Computed values

Within HSEsol, CsRb$_{2}$BiF$_{6}$ [R3, #146] ((0001)-plane biaxial strain: +0.5%) is found to have a calculated minimum direct energy gap of 6.207 eV, a strain energy per atom of 0.171 meV per atom and a mean in-plane stress (negative in compression) of 0.234 GPa. Within r²SCAN+D3(BJ)-ATM, rhombohedral Sb [R-3m] (+0.5% biaxial strain in the (11-20) plane) is found to have a strain energy per atom of 0.346 meV per atom and a mean in-plane stress (negative in compression) of 0.359 GPa. Hf$_{2}$ZrSe$_{4}$Te$_{2}$ [P3m1, #156] (at 2 GPa) was studied in r²SCAN+rVV10 (remark: without LO-TO splitting), where its top zone-centre optical mode equals 258 1/cm. Within PBEsol, CdZn$_{3}$Se$_{4}$ [R3m, #160] ((11$\bar{2}$0)-plane biaxial strain: -2.4%) is found to have a mean atomic volume of 23.1 Å³/atom. Within optPBE-vdW, AlS [P6$_{3}$/mmc, #194] (at 6 GPa) is found to have a mean atomic volume of 19.8 Å³/atom. Within rVV10, TiPtS$_{2}$Se$_{2}$ [P$\bar{3}$m1, #164] is found to have a lowest ω$_{opt}$(Γ) (< 0 if imaginary) of 33.61 1/cm. Ta$_{5}$W$_{4}$ [P$\bar{3}$m1, #164] was studied in HSE06, where its calculated electronic band gap equals 0.00 eV. Within MACE-MPA-0 (machine-learned potential), Rb4AuI3 [Cmmm] is found to have a Voigt–Reuss–Hill shear modulus of 4.60 GPa, a Hill-averaged Young's modulus of 11.88 GPa, a ν$_{H}$ of 0.290, an aggregate compressional wave velocity V$_{P}$ of 2.006 km/s, a transverse sound velocity v$_{t}$ of the polycrystalline aggregate of 1.090 km/s and a Θ$_{D}$ (elastic) of 98.77 K. Within r2SCAN, KScS$_{2}$ [R$\bar{3}$m, #166] (remark: without LO-TO splitting) is found to have a top zone-centre optical mode of 336 1/cm. Within r2SCAN, ZrAuAl [F$\bar{4}$3m, #216] is found to have a heat of formation of -0.67 eV per atom. Hf$_{2}$Se$_{2}$TeS [Pm, #6] was studied in rev-vdW-DF2 (remark: doubtful: it includes the strain energy of another functional's geometry), where its ΔE$_{mix}$ vs. P3m1 HfSeTe and P3m1 HfSeS equals 9.042 meV per atom. MgCuZn$_{2}$ [P4/mmm, #123] was studied in PBEsol (remark: without LO-TO splitting), where its top zone-centre optical mode equals 235 1/cm.